{"formula": "GaTi8N4", "sg": "I4/m", "xc": "r2SCAN", "mean Ga Bader volume [Å3]": 23.9, "mean Ti Bader volume [Å3]": 11.6, "mean N Bader volume [Å3]": 11.3}
{"formula": "CaRh₂GaP", "sg": "I4mm, No. 107", "xc": "r2SCAN", "lightness (L*)": 74, "a* coordinate in CIELAB color space": 6, "CIELAB b* (+ yellow, − blue)": 6, "metric chroma C*ab": 8}